Calculated properties

- InMoTe2Br (Pca21): r2SCAN+rVV10 total magnetic moment per atom 0.00 μB per atom